ωB97X-D3(BJ) predicts that the gas-phase abstraction Ga(C2H5)3 + NH2 → Ga(C2H4)(C2H5)2 + NH3 has a Hirshfeld charge on the Ga in the first product of 0.42 e, a N-H distance (new bond in the second product) of 1.01 Å, a N-H Mayer bond order (new bond in the second product) of 1.00 and a Hirshfeld charge on the N in the second product of -0.33 e.